Calculated properties

rVV10 gives SnGeTe3 [P-31m] a density of states within about 0.2 eV of the Fermi energy of 0.438 states/eV per atom.
DFT (LDA) gives the cubic MgScNiCu (110) surface [F-43m] (t_film = 6.6 Å) a density of states within about 0.2 eV of the Fermi energy of 0.736 states/eV per atom.
HSE03 gives the (001) surface of Y3Cu2Zn4 [C2/m] (7.6 Å film) a density of states within about 0.2 eV of the Fermi energy of 0.855 states/eV per atom.
r2SCAN+SOC gives the (001) surface of Y2HfN3 [I4/mmm] (14.1 Å film) a density of states within about 0.2 eV of the Fermi energy of 0.268 states/eV per atom.
HSE12s predicts that Ba6CaMg [I4/mmm] has a density of states within about 0.2 eV of the Fermi energy of 1.293 states/eV per atom.
DFT (LDA) gives the monoclinic FeCr2Se4 (110) surface [C2/m] (t_film = 13.6 Å) a density of states within about 0.2 eV of the Fermi energy of 0.868 states/eV per atom, a spin polarization near E_F of -6.71 % and a maximum atom-resolved spin moment of 3.107 Bohr magnetons.
DFT (r2SCAN) predicts that a (001) film of MoCoGe (about 14 Å thick (on the ordered crystal's own axes)) (remark: doubtful: the cells may be in different spin or electronic states, so their differences needn't come from the stated change) has a density of states within about 0.2 eV of the Fermi energy of 0.858 states/eV per atom.
DFT-PBEsol gives the tetragonal Ti3TaMn2 (101) surface [P4/mmm] (t_film = 11.3 Å) a density of states within about 0.2 eV of the Fermi energy of 1.012 states/eV per atom, a spin polarization near E_F of -6.96 % and a maximum atom-resolved spin moment of 2.946 Bohr magnetons.